Simulation summary

formula	symmetry	system	theory	remark	result
CMo2N3Zr2	Imm2	-	HSE	doubtful: it includes the strain energy of another functional's geometry	formation energy -0.7 eV per atom
Al4Au3Mg2Sr2Zn	Cm	-	SevenNet-l3i5 (machine-learned potential)	-	lowest optical phonon at the zone centre (negative if imaginary) 36.84 cm⁻¹
Na4AgI5	R-3m	-	SevenNet-0 (machine-learned potential)	-	elastic constant C11 18.10 GPa; elastic constant C12 20.29 GPa; elastic constant C13 12.89 GPa; elastic constant C33 27.35 GPa; elastic constant C44 5.39 GPa
Hf4PtSe5Te5	P3m1	-	PET-MAD-S 1.6 (machine-learned potential)	doubtful: it includes the strain energy of another functional's geometry	formation energy -1.1 eV per atom
Ag2NbTa3W2	Pmm2	pressure: 3 GPa	r²SCAN	-	longest distance from W to its first shell of neighbours 2.756 Å; change in volume -1.502 %
RbK2Cu3Sb2	R-3m	-	r²SCAN	-	bulk modulus 22 GPa
Nb5W4	I4/mmm	-1% equibiaxial strain in (001)	OFR2	-	density of states within about 0.2 eV of the Fermi level 0.772 states/eV per atom; energy relative to the unstrained cell 4.421 meV/atom; mean in-plane stress, positive in tension -3.800 GPa
Co2V3	C2/c	-	GGA-PBEsol	-	formation energy -0.1 eV per atom
ilmenite zinc metastannate	-	-1% uniaxial strain parallel to [0001]	r²SCAN	-	electron effective mass 0.22 electron masses
Ir6MnTi	P-6m2	-	WC	-	density of states within about 0.2 eV of the Fermi level 0.758 states/eV per atom; spin polarisation near the Fermi level 38.68 %; largest spin moment on one atom 1.893 μB
CoIn3Ni4	P4/mmm	-	PET-OMat-S (machine-learned potential)	without LO-TO splitting	highest zone-center phonon 238 cm⁻¹
BiO5Sr2Tl	Immm	-	GGA-PBEsol	-	theoretical smallest direct gap 1.676 eV
AgIn4LiSn2Sr2	Amm2	-	PET-OMat-S (machine-learned potential)	-	formation energy -0.4 eV per atom
HgMg4Se2Te3	R3m	+0.8% uniaxial strain along [11-20]	MACE-MPA-0+D3(BJ) (machine-learned potential)	-	energy relative to the unstrained cell 0.231 meV/atom; uniaxial stress, positive in tension 0.301 GPa
Ag2ZnAl2S5	Cm	-	PET-MAD-S 1.6 (machine-learned potential)	-	formation energy -0.9 eV per atom
Al2Ge8H26N4	P-1	-	HSE	-	theoretical band gap 4.7 eV
As3GaIn3P	P4/mmm	-2.4% equibiaxial strain in (001)	r²SCAN	-	volume 21 Å³ per atom
Ag2Cu2AlInGa2Se4Te4	C2	+1% biaxial strain in the (100) plane	GGA-PBEsol	-	volume 27 Å³ per atom
Al2As3In2P	Cmm2	-3% equibiaxial strain in (001)	mBEEF	-	energy relative to the unstrained cell 15.84 meV/atom; mean in-plane stress, positive in tension -3.353 GPa
Ge3PbSiSn	Cm	Cm-type order, 57% pairs of dissimilar atoms	WC	-	density of states within about 0.4 eV of the Fermi level 0.085 states/eV per atom
Ta2Mn3Al	Cmmm	-1.2% biaxial strain in the (001) plane	r²SCAN	-	density of states within about 0.2 eV of the Fermi level 0.459 states/eV per atom; spin polarisation near the Fermi level -82.79 %; largest spin moment on one atom 1.037 μB
barium hexafluoronickelate(IV)	R-3m	+4.5% equibiaxial strain in (0001)	r2SCAN-L	-	volume 14 Å³ per atom
V3Mo5	Im-3m	-	r2SCAN+rVV10	-	density of states within about 0.2 eV of the Fermi level 0.518 states/eV per atom
Al2Cu3La	P6/mmm	-	HSE	doubtful	density of states within about 0.2 eV of the Fermi level 0.458 states/eV per atom